{"compound": "W6TaTi", "space_group": "Pmmm", "method": "r2SCAN", "formation energy [eV/atom]": -0.1}
{"compound": "cubic Mg2Ge", "method": "PBEsol", "remark": "without LO-TO splitting", "highest zone-center phonon [cm-1]": 251}
{"compound": "FeCo2", "space_group": "C2/m", "system": "+1.5% uniaxial strain along [001]", "method": "MEAM (force field)", "energy relative to the unstrained cell [meV/atom]": 2.334, "uniaxial stress, positive in tension [GPa]": 3.932}
{"compound": "Hg7S6Se", "space_group": "R3m", "method": "SevenNet-l3i5 (machine-learned potential)", "shear modulus (Hill average) [GPa]": 13.33, "Young's modulus (Hill average) [GPa]": 36.61, "elastic constant C11 [GPa]": 69.43, "elastic constant C12 [GPa]": 38.99, "elastic constant C13 [GPa]": 35.56, "elastic constant C33 [GPa]": 73.42}
{"compound": "ZnGeSe2", "space_group": "P4mm", "method": "rVV10", "remark": "without LO-TO splitting", "highest zone-center phonon [cm-1]": 199}
{"compound": "ReTaW2S8", "space_group": "P-6m2", "system": "uniaxially strained by +2% along [11-20]", "method": "PBE+D3(BJ)", "volume [Å³/atom]": 18}
{"compound": "HfSi3C4", "space_group": "P3m1", "system": "P = 5 GPa", "method": "PBEsol", "calculated smallest direct gap [eV]": 1.288}
{"compound": "Mo2IrCu", "space_group": "Pmm2", "system": "at 2 GPa", "method": "LDA", "calculated band gap [eV]": 0.0}
{"compound": "Ta2WTi", "space_group": "C2/c", "method": "PBEsol", "volume [Å³/atom]": 17}
{"compound": "In2Ga2SeTe3", "space_group": "Fmm2", "system": "at 1.5 GPa", "method": "LAK", "calculated smallest direct gap [eV]": 0.539}
{"compound": "ordered GaP0.5As0.5", "space_group": "Pmn2_1", "method": "r²SCAN+D3(BJ)-ATM", "volume [Å³/atom]": 21}
{"compound": "Sc3InO6", "space_group": "Cm", "method": "PBE", "volume [Å³/atom]": 13}